PET-OMat-S (machine-learned potential) gives S substituting for Cl in a sheet of CaZnAsCl (1 in 8) an energy of substitution of 2.0 eV.
HSE06 gives lead incorporated on the indium sublattice (PbIn) in BiInAg$_{4}$ in F$\bar{4}$3m (1 in 4) (remark: doubtful: it includes the strain energy of another functional's geometry) an energy of substitution of 0.1 eV.
optB88-vdW gives thallium incorporated on the indium sublattice (TlIn) in AlGa$_{2}$InP$_{4}$ in P3m1 (1 in 4) (remark: doubtful: it includes the strain energy of another functional's geometry) an energy of substitution of 1.1 eV.
PET-OMat-S (machine-learned potential) gives As substituting for P in Zr5P2S4 in R-3m (1 in 6) (remark: doubtful: it includes the strain energy of another functional's geometry) an energy of substitution of 0.8 eV.
HSE06 gives lithium incorporated on the nickel sublattice (LiNi) (site 1 of 2) in Ni$_{2}$Pt$_{3}$CoSi$_{6}$ in P4mm (1 in 8) an energy of substitution of 1.8 eV.
r²SCAN+D3(BJ) gives lead incorporated on the antimony sublattice (PbSb) in Bi$_{2}$Sb$_{2}$S$_{3}$ in R$\bar{3}$m (1 in 8) an energy of substitution of 0.6 eV.
PBEsol predicts that Pd substituting for Ru in SrRu2GeP in I4mm (1 in 10) has an energy of substitution of -0.4 eV.
SOGGA11 predicts that Cd substituting for Al in Pt5AlSi in P4/mmm (1 in 4) (remark: doubtful) has an energy of substitution of 2.5 eV.
rev-vdW-DF2 predicts that gallium incorporated on the indium sublattice (GaIn) (site 2 of 2) in Al$_{5}$In$_{2}$As$_{5}$Sb$_{2}$ in Cm (1 in 6) (remark: doubtful: it includes the strain energy of another functional's geometry) has an energy of substitution of -0.3 eV.
r²SCAN+rVV10 predicts that nickel incorporated on the chromium sublattice (Ni$_{\mathrm{Cr}}$) (site 1 of 2) in Cr$_{2}$VScO$_{6}$ in R3 (1 in 8) (remark: doubtful: it includes the strain energy of another functional's geometry) has an energy of substitution of 2.1 eV.
r2SCAN predicts that P substituting for Se in CoSe in R3m (1 in 15) has an energy of substitution of 0.0 eV.
PBEsol predicts that platinum incorporated on the palladium sublattice (PtPd) (next to 2 Ge and 9 Pd) in Pd$_{5}$Ge in C2/m (1 in 30) has an energy of substitution of 0.1 eV.
PBEsol gives Ga substituting for Si (next to 3 C) in Ge2SiC in Pm (1 in 6) an energy of substitution of -0.1 eV.
TM predicts that molybdenum incorporated on the tungsten sublattice (MoW) (next to 2 Se and 4 Te) in a sheet of W$_{2}$SeTe$_{3}$ (1 in 12) (remark: doubtful: it includes the strain energy of another functional's geometry) has an energy of substitution of -0.6 eV.
r2SCAN predicts that aluminum incorporated on the palladium sublattice (AlPd) in InPd in Pm$\bar{3}$m (1 in 16) (remark: doubtful) has an energy of substitution of 1.9 eV.
PBEsol predicts that europium incorporated on the lanthanum sublattice (EuLa) in A-type lanthanum sesquioxide (1 in 18) has an energy of substitution of 1.4 eV.
optPBE-vdW predicts that gold incorporated on the palladium sublattice (AuPd) in Pd$_{2}$Ti in I4/mmm (1 in 18) has an energy of substitution of 0.0 eV.
r2SCAN predicts that platinum incorporated on the iridium sublattice (PtIr) in IrPbNaH$_{6}$ in F$\bar{4}$3m (1 in 4) has an energy of substitution of 1.5 eV.
PET-OMAD-S (machine-learned potential) gives Cd substituting for Ca in CaRh2 in Fd-3m (1 in 8) an energy of substitution of 1.2 eV.
PET-OMat-S (machine-learned potential) predicts that antimony incorporated on the tellurium sublattice (SbTe) (site 2 of 2) in MoTa$_{2}$Se$_{4}$Te$_{2}$ in P3m1 (1 in 8) (remark: doubtful: it includes the strain energy of another functional's geometry) has an energy of substitution of 1.0 eV.
r2SCAN predicts that silicon incorporated on the arsenic sublattice (SiAs) in AlB$_{3}$P$_{3}$As in Pm (1 in 8) has an energy of substitution of 0.8 eV.
PET-OMat-S (machine-learned potential) gives Mg substituting for In (11-fold site) in CaPdIn5 in P4/mmm (1 in 20) an energy of substitution of -0.2 eV.
rev-vdW-DF2 gives lutetium incorporated on the scandium sublattice (LuSc) in ScHCl in R$\bar{3}$m (1 in 8) (remark: doubtful: it includes the strain energy of another functional's geometry) an energy of substitution of 0.1 eV.
BEEF-vdW predicts that phosphorus incorporated on the silicon sublattice (PSi) (site 1 of 5) in Ge$_{8}$Si$_{5}$C$_{3}$ in Cm (1 in 15) (remark: doubtful: it includes the strain energy of another functional's geometry) has an energy of substitution of 0.3 eV.
HSE06 predicts that cadmium incorporated on the silver sublattice (CdAg) (next to 8 Ag and 4 Au) in Ag$_{3}$Au$_{2}$ in I4/mmm (1 in 15) has an energy of substitution of -0.4 eV.
HSE06 predicts that Ni substituting for W (12-fold site) in W in Pm-3n (1 in 32) has an energy of substitution of 0.8 eV.
r²SCAN+D3(BJ)-ATM predicts that Sb substituting for Ge (4-fold site) in Sr2ScIr4Ge3 in P-4m2 (1 in 12) has an energy of substitution of -0.4 eV.
LDA gives Hf substituting for Ti in TiNiAl5 in R3m (1 in 4) (remark: doubtful: it includes the strain energy of another functional's geometry) an energy of substitution of 0.2 eV.
PBEsol gives gold incorporated on the tungsten sublattice (AuW) in alpha-tungstia in P4/ncc (1 in 8) (remark: doubtful) an energy of substitution of 12.0 eV.
r2SCAN gives lead incorporated on the aluminum sublattice (PbAl) (site 3 of 3) in Al$_{3}$Au$_{8}$ in R$\bar{3}$c (1 in 12) an energy of substitution of 1.7 eV.
r²SCAN+rVV10 predicts that sodium incorporated on the copper sublattice (NaCu) in 2H delafossite CuYO$_{2}$ (1 in 8) has an energy of substitution of -1.2 eV.
PBEsol gives bismuth incorporated on the selenium sublattice (BiSe) in Zn$_{2}$HgMgSe$_{4}$ in I$\bar{4}$2m (1 in 16) (remark: doubtful) an energy of substitution of 2.5 eV.